DFT results

bare W(110), reaction MoO2Br2 → MoO2Br2* (between the inhibitors) at a full inhibitor layer of butanethiol (bound by BuSH → C4H9S* + ½ H2; 6.1 per nm²), less one molecule per cell,, 1.48 nm² cell by r2SCAN+rVV10 (remark: not checked against measurements; the adsorbed precursor is ionized, so this holds only at about one per cell; the inhibitors move aside, over an unknown barrier; the reference layer relaxed to a lower form; the top may be a constrained point on the way into the layer) => activation barrier (from the adsorbed state) 0.57 eV
a-HfO2 slab with 6.7 surface OH per nm², reaction O-H* + HfCp(NMe2)3 → O-Hf(C5H5)(NMe2)2* + HNMe2 (HfCp(NMe2)3 = (cyclopentadienyl)tris(dimethylamido)hafnium) at a full inhibitor layer of 1,2,4-triazole (bound by triazole + OH* → C2H2N3* + H2O; 4.2 per nm²), less one molecule per cell,, supercell area 1.19 nm², p_gas = 10 Pa by transition-state theory on ωB97M-V//r2SCAN+rVV10 (remark: not checked against measurements; a surface atom is drawn up, over an unknown barrier; from a constrained structure, not a true saddle; one patch of a glass that a learned potential made; the top may be a constrained point on the way into the layer; with estimated vibrations) => Arrhenius activation energy of the reaction from the adsorbed state (250 °C) 1.28 eV, log10 of the rate constant of the reaction from the adsorbed state in s⁻¹ (250 °C) -3.2, log10 of the reverse rate constant in s⁻¹ (250 °C) 1.9, log10 of the reaction probability per collision (250 °C) -12.8